With PBEsol, we obtain for ordered Ge₀.₇₅Si₀.₂₅ in P3m1, no. 156 (+1.2% equibiaxial strain in (0001)) a wavenumber of the lowest-lying optical phonon at the Brillouin zone centre (negative if imaginary) of 49.44 cm⁻¹.

With PBEsol, we obtain for a sheet of AlSb (+1.5% uniaxial strain in its plane, at right angles to a shortest lattice vector) a wavenumber of the lowest-lying optical phonon at the Brillouin zone centre (negative if imaginary) of 52.29 cm⁻¹.